First-principles data

At the DFT-r2SCAN level, Tl3InP2As2 (space group #5) shows a mean distance from the As site to its 4 nearest neighbours of 2.688 Å.

At the DFT-r2SCAN level, InGa2As3 (indium gallium arsenide) (space group #12) shows a mean distance from the As site to its 4 nearest neighbours of 2.515 Å.

According to DFT-r2SCAN, In2Al3As4Sb (space group Cm) has a mean distance from the As site to its 4 nearest neighbours of 2.540 Å.

At the DFT-HSE06 level, AsNO (space group #9) shows a mean distance from the As site to its 4 nearest neighbours of 1.735 Å.